Calculated properties

crystal & space group & system & functional & result \\
\hline
tetragonal Co$_8$KS$_8$Tl$_3$ & #123 & (001) facet & r2SCAN & surface formation energy 0.2 J m-2 \\
Li4Tl2BiSb & P63/mmc & - & r2SCAN+rVV10 & net magnetic moment μ 0.0 μB per atom \\
tetragonal BMoW & #127 & - & r2SCAN & net magnetic moment μ 0.0 μB per atom \\
Hf11N12 & R-3m & - & r2SCAN & net magnetic moment μ 0.0 μB per atom \\